Computed values

| Compound | Symmetry | Method | Result |
|---|---|---|---|
| Mg2Ir2Ga | #71 | r2SCAN | nearest neighbours (Ir–Ga) 2.47 Å; nearest neighbours (Mg–Ir) 2.77 Å |
| Ba2Pd6AgB | #166 | r2SCAN | field gradient Vzz (Ba) -0.23 ×10²¹ V/m²; field gradient's asymmetry (Ba) 0.00; quadrupole coupling size (Ba) 1.32 MHz; highest NQR line (Ba) 0.659 MHz; field gradient Vzz (Pd) -7.07 ×10²¹ V/m²; field gradient's asymmetry (Pd) 0.38 |
| AgWO4 | #13 | r2SCAN | mean Bader charge (Ag) 1.15 e; mean Bader charge (W) 3.09 e; mean Bader charge (O) -1.06 e |
| La2Ir3ZnAs4 | #115 | r2SCAN | permittivity at 633 nm (ε1) 4.5; permittivity at 633 nm (ε2) 14 |
| TbCr2Si2 | I4/mmm | r2SCAN | net moment without 4f moments 0.00 μB per formula unit |
| hexagonal sodium phosphide | #194 | r2SCAN | mean Bader basin volume (Na) 11.3 Å³; mean Bader basin volume (P) 58.3 Å³ |
| KTi2Br6 | #12 | r²SCAN+U+rVV10 | field gradient Vzz (K) -1.32 ×10²¹ V/m²; field gradient's asymmetry (K) 0.21; quadrupole coupling size (K) 1.93 MHz; highest NQR line (K) 0.970 MHz; field gradient Vzz (Ti) 4.99 ×10²¹ V/m²; field gradient's asymmetry (Ti) 0.65 |
| MgPd2Sn | #225 | r2SCAN | mean Bader charge (Mg) 1.62 e; mean Bader charge (Pd) -0.97 e; mean Bader charge (Sn) 0.32 e |
| C14H8Cl2N4 | #14 | HSE06 | calculated least direct gap 2.95 eV; calculated band gap with spin-orbit coupling 2.95 eV |
| Y4RuAu | #15 | r2SCAN | reflectance (450 nm) 45 %; reflectance (550 nm) 48 %; reflectance (633 nm) 49 %; reflectance (650 nm) 50 % |
| Ca6GaN5 | #193 | r2SCAN | electron density of states mass 0.39 m_e; effective density of conduction states at 300 K 6.1e+18 per cm³; distance to the next conduction band 1.13 eV; hole mass 4.4 m_e; hole density of states mass 5.7 m_e; effective density of valence states at 300 K 3.4e+20 per cm³ |
| RuI3Cl | Cmcm | HSE06 | calculated least direct gap 1.06 eV |
| MgMoF6 | #148 | r²SCAN+U | bulk modulus 22 GPa |
| SbAtBr2 | #12 | r²SCAN+rVV10 shifted to the HSE06 gap | refractive index at long wavelengths 2.67; electronic permittivity 7.11; refractive index at 589 nm 3.11; birefringence at long wavelengths 0.332; birefringence at 589 nm 0.633; onset of direct absorption at 1 per μm 2.27 eV |
| FrKAu2 | #38 | r2SCAN | energy above hull 31 meV/atom; density 7.25 g/cm³; formation energy with spin-orbit coupling -0.267 eV/atom; states at Fermi level with spin-orbit coupling 0.004 per eV per atom |
| LaRuSiN | #129 | r2SCAN | mean Bader charge (La) 1.82 e; mean Bader charge (Ru) -1.08 e; mean Bader charge (Si) 1.29 e; mean Bader charge (N) -2.03 e |